Computed values

Q: What does DFT (r2SCAN) give for an aluminum dopant on a silicon site in low quartz (SiO$_{2}$) (total magnetic moment 2 μB for q = +1 and 1 μB for q = 0) (remark: one charge would lose its carrier to a band; depends on the cell's size; such barriers missed their lab check, and real ones can be far lower)?
A: The classical hole-capture energy barrier from the crossing of the configuration-coordinate curves, initial charge 0 is 0.22 eV.

Task: estimate the DD-r2SCAN result for an interstitial carbon atom in α-Al$_{2}$O$_{3}$ (total spin moment of 0 μB in the +2 charge state and 1 μB in the +1 charge state, with a metastable structure in the +2 charge state) (remark: the same atoms are lower as another defect; one charge is never the lowest (negative U); from an extrapolated curve; such barriers missed their lab check, and real ones can be far lower).
Answer: classical activation energy for electron capture at charge +2, from the CC diagram 0.01 eV

Task: estimate the hybrid DFT (HSE06) result for an interstitial hydrogen atom in diamond cubic Si in Fd$\bar{3}$m (total spin moment of 1 μB in the 0 charge state and 0 μB in the -1 charge state, with a metastable structure in the 0 charge state) (remark: one charge is never the lowest (negative U); such barriers missed their lab check, and real ones can be far lower).
Answer: classical activation energy for electron capture at charge 0, from the CC diagram 0.54 eV, E$_{b}$ (Marcus), electron capture, q = 0 0.44 eV and Marcus barrier for hole capture in charge state -1 0.18 eV

Task: estimate the hybrid DFT (HSE06) result for a defect pair of a silicon-site vacancy and a boron dopant on a germanium site in zinc-blende Si$_{0.5}$Ge$_{0.5}$ (chemically ordered alloy, total spin moment of 1 μ_B in the 0 charge state and 2 μ_B in the -1 charge state) (remark: the spin is unsure; from an extrapolated curve; such barriers missed their lab check, and real ones can be far lower).
Answer: classical activation energy for electron capture at charge 0, from the CC diagram 0.44 eV

Q: What does DFT (r2SCAN) give for a sulfur dopant on an oxygen site in monoclinic HfO$_{2}$ (O site type: 3 × Hf at mean 2.08 Å, spin polarization 1 μB at q = +1 and 0 μB at q = 0) (remark: it has rearranged away from the named sites; one charge is never the lowest (negative U); such barriers missed their lab check, and real ones can be far lower)?
A: The classical activation energy for electron capture at charge +1, from the CC diagram is 1.03 eV and the E$_{b}$ (Marcus), electron capture, q = +1 is 1.69 eV.

Q: What does hybrid DFT (HSE06) give for an interstitial tungsten atom in α-GaN (total spin moment of 2 μB in the +2 charge state and 1 μB in the +1 charge state, with a metastable structure in the +1 charge state) (remark: such barriers missed their lab check, and real ones can be far lower)?
A: The classical activation energy for electron capture at charge +2, from the CC diagram is 0.01 eV, the E$_{b}$ (Marcus), electron capture, q = +2 is 0.01 eV and the Marcus barrier for hole capture in charge state +1 is 2.30 eV.

Q: What does hybrid DFT (HSE06) give for a tellurium dopant on an oxygen site in monoclinic ZrO$_{2}$ (O site type: 3 × Zr at mean 2.09 Å, spin polarization 0 μB at q = 0 and 1 μB at q = -1) (remark: from an extrapolated curve; such barriers missed their lab check, and real ones can be far lower)?
A: The classical activation energy for electron capture at charge 0, from the CC diagram is 0.04 eV and the E$_{b}$ (Marcus), electron capture, q = 0 is 0.05 eV.

Task: estimate the hybrid DFT (HSE06) result for a lead dopant on a silicon site in beta-Si$_{3}$N$_{4}$ in P6$_{3}$/m (total magnetic moment 0 μB for q = 0 and 1 μB for q = -1) (remark: one charge is never the lowest (negative U); such barriers missed their lab check, and real ones can be far lower).
Answer: classical activation energy for electron capture at charge 0, from the CC diagram 0.20 eV, E$_{b}$ (Marcus), electron capture, q = 0 0.15 eV and Marcus barrier for hole capture in charge state -1 2.33 eV

Q: What does DD-r2SCAN give for a fluorine dopant on a carbon site in 4H-SiC in P6$_{3}$mc (cubic-like C lattice site (k), N↑ − N↓ = 0 at charge +3 and 1 at charge +2 (moments in μB), local-minimum but not lowest-energy structure at charge +3) (remark: one charge is never the lowest (negative U); such barriers missed their lab check, and real ones can be far lower)?
A: The classical hole-capture energy barrier from the crossing of the configuration-coordinate curves, initial charge +2 is 0.11 eV and the Marcus barrier for hole capture in charge state +2 is 0.18 eV.

Q: What does DD-r2SCAN give for a substitutional niobium atom in α-Ge (total magnetic moment 1 μB for q = 0 and 2 μB for q = -1) (remark: such barriers missed their lab check, and real ones can be far lower)?
A: The classical hole-capture energy barrier from the crossing of the configuration-coordinate curves, initial charge -1 is 0.02 eV and the Marcus barrier for hole capture in charge state -1 is 0.02 eV.

Task: estimate the DFT (r2SCAN) result for a defect pair of an interstitial hydrogen atom and a tin dopant on a gallium site in InGaZnO$_{4}$ in P2/m (cation-ordered structure, total magnetic moment 1 μB for q = +1 and 0 μB for q = 0, metastable configuration at q = +1) (remark: one charge is never the lowest (negative U); the pair isn't bound at some charges; the carrier changes its orbital on the way; from an extrapolated curve; such barriers missed their lab check, and real ones can be far lower).
Answer: classical hole-capture energy barrier from the crossing of the configuration-coordinate curves, initial charge 0 0.06 eV